Compound & Symmetry & System & Theory & Remark & Result \\
\hline
Tl₄Se₃S & Fmm2 & - & optB86b-vdW & doubtful: the gap is so narrow that the bands may be inverted & direction-averaged hole mass m_h (harmonic mean) 0.490 m0 \\
3R-MoS2 & R3m & sheet, 1 layer & LDA & doubtful & direction-averaged hole mass m_h (harmonic mean) 3.412 m0 \\
Sn₂HfS₆ & R3̄ & - & PBE & - & direction-averaged hole mass m_h (harmonic mean) 0.539 m0 \\
Bi3SbS3Te3 & Pm & - & PBE+D3 & doubtful & direction-averaged hole mass m_h (harmonic mean) 0.168 m0 \\
CaFCl & P3m1 & 2D sheet, 1 layer & GLLB-SC & - & direction-averaged hole mass m_h (harmonic mean) 1.779 m0 \\
Bi₃SbTe₆ & Cm & 2D sheet, 1 layer & r2SCAN+D4 & - & direction-averaged hole mass m_h (harmonic mean) 0.507 m0 \\
InScN₂ & P3m1 & - & PBEsol & doubtful & direction-averaged hole mass m_h (harmonic mean) 0.566 m0 \\
YLaO₂I₂ & Imma & - & r2SCAN+D3(BJ) & doubtful & direction-averaged hole mass m_h (harmonic mean) 0.664 m0 \\
Mg₃Cd₃S₄Se₂ & P3m1 & - & PBE & - & direction-averaged hole mass m_h (harmonic mean) 0.562 m0 \\
WCrCa₂O₈ & I4̄m2 & - & PBE & - & direction-averaged hole mass m_h (harmonic mean) 7.001 m0; Voigt–Reuss–Hill shear modulus 26.96 GPa; E_Hill 71.66 GPa; maximum zone-centre vibrational frequency of the computational cell 943.8 cm^-1; mixing enthalpy with respect to I41/amd CaCrO₄ and I41/amd CaWO₄ 0.601 meV/atom \\
SnAlScPbO₆ & R3 & - & LDA & - & direction-averaged hole mass m_h (harmonic mean) 1.825 m0 \\
ScVAs2Br2 & Pm & - & rev-vdW-DF2 & doubtful & direction-averaged hole mass m_h (harmonic mean) 2.822 m0 \\